First-principles data

Task: estimate the DFT-LDA result for monoclinic In2Zn2MgO6 in #8.
Answer: calculated bandgap energy 0.57 eV

Q: What does GGA-PBEsol give for the (010) surface of Cd2Hg3STe4 in Cm (6.8 Å film)?
A: The calculated bandgap energy is 1.05 eV.

Q: What does HSE06 hybrid DFT give for a (110)-oriented surface of tetragonal SnCd4S5 in #139 (t_film = 10.9 Å)?
A: The calculated bandgap energy is 0.68 eV.

Task: estimate the HSE06 hybrid DFT result for the (010) surface of Pb3SSe2 in C2/c (12.8 Å film).
Answer: calculated bandgap energy 1.58 eV

Task: estimate the PBEsol+DMFT result for monoclinic VH4O2I2 in #12.
Answer: calculated bandgap energy 3.06 eV

Task: estimate the GGA-PBEsol result for a (100)-oriented film of GaZn2CaSi (thickness: approx. 8 Å, indexing: ordered cell).
Answer: calculated bandgap energy 0.00 eV

Task: estimate the WC result for a (001)-oriented film of strontium nitride fluoride (around 13 Å in thickness).
Answer: calculated bandgap energy 1.15 eV

Q: What does HSE06 hybrid DFT give for orthorhombic Nb5Ta3Sc in #44?
A: The calculated bandgap energy is 0.00 eV.